Computed values

compound; space group; system; functional; remark; surface energy γ [J/m^2]
MgB2O4(121) surface; I-4; -; DFT-r2SCAN; may be polar; 1.2
Cd2Be3Se4S(001) surface; P21; -; r2SCAN+rVV10; -; 0.5
ScCoGa(101) surface; Pnma; -; DFT-r2SCAN; -; 1.4
CdF2·2H2O(100) surface; C2221; -; r2SCAN+rVV10; -; 0.5
GdAg11GaAs3Se16(100) surface; Cm; -; DFT-r2SCAN; may be polar; 0.2
Hf4Sn2N3(0001) surface; P-3m1; -; DFT-r2SCAN; -; 0.2
RhPd3ZnIn3(201) surface; P4/nmm; -; DFT-r2SCAN; -; 1.1
Zr3N(11-23) surface; R-3c; -; DFT-r2SCAN; -; 1.8
ScSb2; P4/nmm; (001) surface; r2SCAN+rVV10; perhaps lowered by a distortion; 0.3
Be2GeSiBN5; C2; (10-3) surface; DFT-r2SCAN; -; 2.5
Ti3VO6(11-20) surface; R3; -; DFT-r2SCAN; -; 1.6
Ta2Ga3Ge(111) surface; Amm2; -; DFT-r2SCAN; -; 1.8